r²SCAN gives CsCl-type ScAl(110) with one adsorbed C atom per cell (128 Å² surface cell) (remark: the bare face reconstructs in this cell) a mean Al-C bond length at the interface with the substrate, added-atom bonds only of 1.98 Å and a mean Sc-C bond length at the interface with the substrate, added-atom bonds only of 2.25 Å.